| Compound | Symmetry | Functional | Result |
|---|---|---|---|
| alpha-VTeO4 | - | r2SCAN+U+rVV10 | elastic constant (C11) 38.7 GPa; elastic constant (C12) 29.1 GPa; elastic constant (C13) 49.4 GPa; elastic constant (C22) 112 GPa; elastic constant (C23) 4.7 GPa; elastic constant (C33) 185 GPa |
| L21 TmPd2In | - | DFT (r2SCAN) | elastic constant (C11) 157 GPa; elastic constant (C12) 103 GPa; elastic constant (C44) 52.5 GPa |
| orthorhombic Y2CoPtAl4 | Amm2 | DFT (r2SCAN) | elastic constant (C11) 162 GPa; elastic constant (C12) 91.9 GPa; elastic constant (C13) 57.4 GPa; elastic constant (C22) 185 GPa; elastic constant (C23) 66.7 GPa; elastic constant (C33) 138 GPa |
| Ti3Ni7As4 | C2/m | DFT (r2SCAN) | elastic constant (C46) 1.5 GPa |
| monoclinic Zn2MnTeO6 | C2/c | r2SCAN+U | elastic constant (C46) 3.4 GPa |
| orthorhombic EuAu2 | Imma | DFT (r2SCAN) | elastic constant (C11) 122 GPa; elastic constant (C12) 40.9 GPa; elastic constant (C13) 95.6 GPa; elastic constant (C22) 79.3 GPa; elastic constant (C23) 42.0 GPa; elastic constant (C33) 122 GPa |
| tetragonal SrRuO4 | I41/a | DFT (r2SCAN) | elastic constant (C11) 120 GPa; elastic constant (C12) 65.7 GPa; elastic constant (C13) 47.8 GPa; elastic constant (C33) 103 GPa; elastic constant (C44) 23.6 GPa; elastic constant (C66) 40.8 GPa |
| V6FeCo | P4/mmm | DFT (r2SCAN) | elastic constant (C11) 266 GPa; elastic constant (C12) 144 GPa; elastic constant (C13) 82.2 GPa; elastic constant (C33) 306 GPa; elastic constant (C44) 60.0 GPa; elastic constant (C66) 110 GPa |
| Zr2AlSi2 | Immm | DFT (r2SCAN) | elastic constant (C44) 90.7 GPa; elastic constant (C55) 119 GPa; elastic constant (C66) 90.5 GPa |
| tetragonal BaRu2Ga2B | P4/mmm | DFT (r2SCAN) | elastic constant (C11) 286 GPa; elastic constant (C12) 71.7 GPa; elastic constant (C13) 33.9 GPa; elastic constant (C33) 93.6 GPa; elastic constant (C44) 63.0 GPa; elastic constant (C66) 82.8 GPa |
| Sc6Te2Se | C2/m | DFT (r2SCAN) | elastic constant (C11) 97.7 GPa; elastic constant (C12) 56.6 GPa; elastic constant (C13) 48.6 GPa; elastic constant (C22) 130 GPa; elastic constant (C23) 51.8 GPa; elastic constant (C33) 131 GPa |
| layered double perovskite Cs4CdSb2Cl12 | - | r2SCAN+rVV10 | elastic constant (C11) 28.4 GPa; elastic constant (C12) 11.6 GPa; elastic constant (C13) 13.0 GPa; elastic constant (C33) 36.3 GPa; elastic constant (C44) 10.1 GPa; elastic constant (C14) 0.0 GPa |